{"compound": "cubic PtAl2", "space_group": "Fm-3m, cubic", "system": "isolated [100] nanowire with a diameter of 0.82 nm, made, 18 atoms/cell, cell formula Al12Pt6", "method": "r2SCAN meta-GGA", "remark": "not checked against measurements", "formation energy per atom relative to the parent bulk crystal at 0 K [eV atom⁻¹]": 0.895, "(E − E_bulk)/A at 0 K (A the nominal surface area) [J/m^2]": 1.71}
{"compound": "bare Al(111)", "system": "adsorbed product of the step SiCl4 → SiCl3* + Cl*, coverage 0.91 per nm²", "method": "r²SCAN on r²SCAN+rVV10 geometries", "remark": "the product may have lower forms", "work function (WF) of the surface with the adsorbed species [eV]": 5.07}
{"compound": "cubic Ga7AlAs8", "space_group": "F-43m, cubic", "system": "iridium-on-aluminum substitution, alloy with an ordered atomic arrangement", "method": "r²SCAN with HSE06 band edges", "remark": "a charge may not be stable", "q_max (stable charge states) [e]": 2, "minimum stable charge state [e]": -2}
{"compound": "initially bare Si(100), with buckled dimers (p(2×2)), after adding 13.5 F per nm²", "system": "one impact of a neutral 25 eV H atom, incident along the normal, aimed at a point 0.1 Å from the highest Si atom, on a line that passes 1.30 Å from F 0.8 Å above the top and 1.50 Å from F 0.6 Å above the top, slab at 0 K, at the moment of the greatest force on the projectile", "method": "r²SCAN molecular dynamics", "remark": "the pseudopotentials make the closest collision's repulsion too low; one trajectory, not a mean", "internuclear distance between the projectile and the closest Si atom [angstrom]": 0.70, "signed depth of the projectile from the uppermost host atom (positive downward) [angstrom]": -0.69, "projectile kinetic energy [eV]": 0.12}
{"compound": "LaF3(0001)", "system": "ligand transfer F* + AlCl3 → Cl* + AlFCl2, which hands Cl to a top La atom (originally bonded to 9 F), 1.33 nm² cell", "method": "transition-state theory on RPBE//r²SCAN+rVV10", "remark": "r2SCAN+rVV10 missed its lab check on barriers; a higher saddle may lie on the way; a lower path may exist", "log10 of the surface reaction rate constant in s⁻¹ at 150 °C, from the adsorbed state": -0.1, "log10 of the surface reaction rate constant in s⁻¹ at 250 °C, from the adsorbed state": 2.2, "log10 of the surface reaction rate constant in s⁻¹ at 350 °C, from the adsorbed state": 3.8}
{"compound": "WC", "space_group": "P-6m2", "system": "S trapped at a vacancy of W, S next to 2 C", "method": "r²SCAN+rVV10 on rescaled r²SCAN geometries", "remark": "not checked against measurements", "binding energy of interstitial sulfur to the vacancy excluding ZPE (positive for attraction) [eV]": 5.66, "vacancy trap binding energy for the sulfur interstitial (attraction positive, r2SCAN ZPVE included) [eV]": 5.69}
{"compound": "bare (111)-oriented platinum surface", "system": "surface Pt atom (bonded to 9 Pt, and to C of the adsorbate; 0.2 Å above the adsorbate-free surface's top heavy atom; one of 2 alike) beside intact adsorbed C2H4, 0.94 nm⁻² coverage", "method": "r²SCAN ΔSCF on r²SCAN+rVV10 geometries", "Pt 4f7/2 BE (vs. E_F, one-point calibration to experiment) [eV]": 71.42, "ΔE_B(Pt 4f7/2) relative to the substrate line [eV]": 0.35, "initial-state component of the Pt 4f7/2 binding energy shift with respect to the substrate line [eV]": -0.07, "ΔBE_final(Pt 4f7/2) vs. substrate peak [eV]": 0.42}
{"compound": "cubic Y2O3", "system": "germanium–fluorine complex (Ge_{Y}–F_{O}), charge -1, spin 1/2, on the Y site with 6 O at a mean 2.28 Å, about C1 symmetry, nucleus: Ge with 2 O at 1.89 to 1.92 Å, part of the defect and with the most spin", "method": "r²SCAN on HSE06 geometries", "⁷³Ge quadrupolar coupling constant [MHz]": -44.3, "∫(ρ↑ − ρ↓) dV over the atom's Voronoi cell [electrons]": 0.531}
{"compound": "substitutional nitrogen (N_O) near the interface in an amorphous HfO2-on-InGaZn4O7 stack, both layers amorphous", "system": "site in the amorphous HfO2 film, 0.7 Å off interface 2, CN = 3 (Hf)", "method": "HISS", "remark": "one site in one model; a metastable level in HSE06; includes a wider rearrangement of the stack; not converged with the cell's size; its depth differs with its charge; the same calculation in HSE06 missed its lab check", "defect level (+3/+2) above E_V of a-InGaZn4O7 [eV]": 2.51}
{"compound": "6-layer stack of BN in Ab Bc Ca Ab Ca Bc stacking", "system": "stacking listed bottom to top, anions in uppercase", "method": "rev-vdW-DF2 with spin-orbit coupling", "remark": "not checked against measurements", "K-point valence band edge referenced to the upper vacuum level [eV]": -5.897, "layer-projected weight of the valence band maximum (VBM) on layer 1 from the bottom [%]": 100, "layer-projected weight of the valence band maximum (VBM) on layer 2 from the bottom [%]": 0.00, "layer-projected weight of the valence band maximum (VBM) on layer 3 from the bottom [%]": 0.00, "layer-projected weight of the valence band maximum (VBM) on layer 4 from the bottom [%]": 0.00, "layer-projected weight of the valence band maximum (VBM) on layer 5 from the bottom [%]": 0.00}
{"compound": "short-circuited capacitor of tetragonal P4mm PbZr0.5Ti0.5O3(001) with Rh-terminated RhAl(001) electrodes", "system": "16 cation planes thick, ending in (Zr,Ti)O2 below and PbO above, ordered alloy, CsCl-type RhAl strained to fit the film, abrupt single-domain model, polarized away from the top interface, planes counted from the interface that the polarization points away from", "method": "r²SCAN+rVV10", "remark": "not checked against measurements; the electrode is strained by up to 5.2%", "average cation Bader charge in cation layer 1 [e]": 1.34, "average cation Bader charge in cation layer 2 [e]": 2.45, "average cation Bader charge in cation layer 3 [e]": 1.40, "average cation Bader charge in cation layer 4 [e]": 2.47, "average cation Bader charge in cation layer 5 [e]": 1.40, "average cation Bader charge in cation layer 6 [e]": 2.47}
{"compound": "reaction Zr(Cp)* + H* → Zr* + CpH* on Al-terminated D023-ZrAl3(110)", "method": "rev-vdW-DF2", "remark": "this method puts whole depositions too far uphill", "ΔE of reaction with adsorbates at infinite separation [eV]": 2.18}